| formula | space group | method | remark | Pugh's ductility index (B/G) | longitudinal sound velocity [km/s] | transverse speed of sound [km/s] | average acoustic velocity [km/s] | Θ_D [K] | minimum phonon thermal conductivity [W/m·K] |
|---|---|---|---|---|---|---|---|---|---|
| C4H6CdClN2O4P | P-1 | r2SCAN+rVV10 | - | 2.44 | 4.02 | 2.07 | 2.32 | 313 | 0.93 |
| zirconium iron phosphide (Zr6FeP2) | #189 | r2SCAN meta-GGA | metallic, and in good metals electrons carry most of the heat | 1.93 | 5.68 | 3.14 | 3.50 | 392 | 0.94 |